{"formula": "ordered CaGa1.5Al0.5", "sg": "Fmmm", "xc": "r2SCAN", "average Ca Bader charge [e]": 1.40, "average Ga Bader charge [e]": -1.19, "average Al Bader charge [e]": 0.76}